Computed values

According to r2SCAN, B diffusion along the fcc Rh Σ3[1-10](111) STGB (remark: this method missed its lab check) has a segregation energy from its most stable site in bulk Rh (negative if bound) of 0.01 eV.